In2 Pd3 Sn3 (No. 166) (20 GPa) was studied in r2SCAN+rVV10+SOC, where its density of states within about 0.2 eV of the Fermi level equals 0.330 states/eV per atom.
Fe2 Nb1 P2 Zr1 (No. 31) was studied in optB88-vdW, where its theoretical band gap equals 0.0 eV.
orthorhombic SiS2 (No. 72) ((010) in-plane biaxial strain of -4.5%) was studied in r2SCAN+D3(BJ), where its median energy of the optical transitions equals 7.891 eV, its energy relative to the unstrained cell equals 21.64 meV/atom and its mean in-plane stress, positive in tension equals -3.228 GPa.
Hg3ZnSe3Te (Pmm2) was studied in mTASK (remark: doubtful: the gap is so narrow that the bands may be inverted), where its mean electron mass equals 0.03 electron masses.